Calculated properties

We ran r2SCANh on Zn16ReP7N24 (space group P1) (no spin) and found that its volume is 10.7 Å³/atom.